Calculated properties

- K2MnTe2 in Ibam: revPBE max. atomic spin moment m_s 4.553 μ_B
- beta-CoAl, neutral antisite Al on the Co sublattice (Al_Co), supercell size: 32 atoms: PBE mean outward NN displacement Δr around the defect 0.088 angstrom, maximum atomic displacement in the host lattice 0.088 angstrom
- Sr6Si4Sb7Se in P1, small pair separation: r²SCAN lattice constant a 9.664 angstrom, b lattice parameter 10.28 angstrom, cell length c 13.27 angstrom, shortest Se–Se distance 3.885 angstrom
- Hf3ZrS5Se3 in Cm, vanadium replacing Hf (next to 4 S and 2 Se), 1-in-6 replacement: PET-OMat-S+D3(BJ) (machine-learned potential) substitution energy 2.86 eV
- TiVO4 in P-421m, (100) face, thickness t = 9.1 Å: PBEsol mean distance to the closest neighbouring atom 1.824 angstrom, film thickness (nucleus to nucleus) 8.784 angstrom, shortest interatomic distance 1.739 angstrom
- InGaPAs in Pmm2, Pb replacing In (Pb_In), doped at 1 in 8, biaxially strained by -1% in the (001) plane (tetragonal {001}): PBEsol (remark: doubtful: it includes the strain energy of another functional's geometry) substitution energy 1.47 eV
- B2 RhAl in Pm-3m, (110) surface, 8.5 Å film: PBE E_vac − E_F 4.80 eV
- CuAu-ordered Ga2SbAs in P-4m2: PBE bulk modulus B 51 GPa
- Zn3S2Se in Cc: HSE06@PBE calculated smallest direct gap 3.211 eV
- SrCdSbF in P4/nmm: PET-MAD-S 1.6 (machine-learned potential) elastic stiffness constant C44 25.41 GPa
- BNbO4 in I41/amd, neutral B vacancy, 36-atom cell: PBEsol (remark: doubtful: the moment doesn't fit the electron count, so bands are partly filled on this k-mesh) net μ_spin per cell 2.846 μ_B, max. atomic spin moment m_s 0.481 μ_B
- HfZrSi2 in P21/m, (100) face, thickness t = 10.6 Å: PBE surface formation energy 1.80 J/m²